Crystal & Space group & Theory & Calculated VBM–CBM gap [eV] & experiment \\
\hline
MgPo & F$\bar{4}$3m, no. 216 & HSE06 hybrid DFT & 1.88 & - \\
CuPN$_2$ & P$\bar{4}$m2, no. 115 & r2SCAN meta-GGA & 1.37 & - \\
CoSiF6 & C2/m & r2SCAN+U & 4.12 & - \\
K$_3$Ta$_2$W$_2$O$_{12}$ (potassium tantalum tungsten oxide) & P4/mmm, no. 123 & r2SCAN meta-GGA & 0.00 & - \\
Cs$_2$BiAlO$_4$ (cesium bismuth aluminum oxide) & Pmn2$_1$, no. 31 & HSE06 hybrid DFT & 3.95 & - \\
KNb$_3$O$_8$ (potassium niobium oxide) & Pmmn, no. 59 & r2SCAN+rVV10 & 3.11 & KNb3O8 (Cmcm): optical gap = 3.06 eV (solid-state synthesis, photocatalyst powder) \\
tetragonal TlInTe2 & I4/mcm & DFT (PBE) & 0.58 & band gap = 0.86 eV (indirect) \\
NaAgAl$_2$S$_4$ (sodium silver aluminum sulfide) & Pc, no. 7 & HSE06 hybrid DFT & 3.65 & - \\
SrCaSeS & P4mm, no. 99 & HSE06 hybrid DFT & 3.05 & - \\
Sr5Re2O12 & R-3 & r2SCAN meta-GGA & 2.49 & - \\
Sr$_2$GdAlO$_5$ (strontium gadolinium aluminum oxide) & Ima2, no. 46 & r2SCAN meta-GGA & 4.26 & - \\
AuAlO$_2$ (gold aluminum oxide) & I$\bar{4}$m2, no. 119 & HSE06 hybrid DFT & 2.16 & - \\
K$_3$Mg$_2$PCl$_4$ & R$\bar{3}$m, no. 166 & HSE06 hybrid DFT & 3.38 & - \\
InBi intermetallic & P4/nmm, no. 129 & r2SCAN+rVV10 & 0.00 & - \\
Li$_3$CuS$_2$ (lithium copper sulfide) & Ibam, no. 72 & HSE06 hybrid DFT & 3.06 & - \\
SrMg$_4$GeSb$_2$ & R$\bar{3}$m, no. 166 & HSE06 hybrid DFT & 0.95 & - \\